Simulation summary

Within r²SCAN+rVV10, the band of the Si-O stretch of OH bonded to Si (the lower in wavenumber of 2 such; 10 modes per cell) at the reacting site before the step O-H* + HfCl4 → O-HfCl3* + HCl on 4H-SiC(0001), with one OH on each top Si atom (1.0 nm² cell) (remark: an idealized termination) is found to have a harmonic wavenumber (intensity-weighted mean) of 853 cm-1 and a harmonic wavenumber with D in place of H of 853 cm-1. Within rev-vdW-DF2 on r²SCAN+rVV10 geometries, Cd adatom on a free-standing 1H-MoTe2 monolayer with a V_Te2 column vacancy (top and bottom Te of the same column missing) (remark: the same calculation in r2SCAN+rVV10 missed its lab check; may not be converged) is found to have an energy relative to the free atom (at the transition state for passing through) of 0.71 eV and an energy relative to an adatom on the pristine sheet (at the transition state for passing through) of 0.87 eV. Within r²SCAN+rVV10, the ligand transfer F* + AlCl(CH3)2 → CH3* + AlFCl(CH3), which hands CH3 to a top La atom (originally bonded to 9 F; already with 1 CH3 in place of as many F) on LaF3(0001) slab (simulation cell with a 1.33 nm² cross-section parallel to the surface) (remark: not checked against measurements) is found to have an adsorption energy before reaction (negative if bound) of -1.90 eV and a reaction energy (from the separated reactants to the adsorbed products, before desorption) of -0.34 eV. Within rev-vdW-DF2, *N2H4 → *NH2NH + *H on CH2CHCHCH2*-precovered Ru(0001), 2.0 CH2CHCHCH2* nm⁻² (1.02 nm² of surface per periodic cell) (remark: not checked against measurements) is found to have a reaction energy (each species adsorbed separately) of -0.78 eV.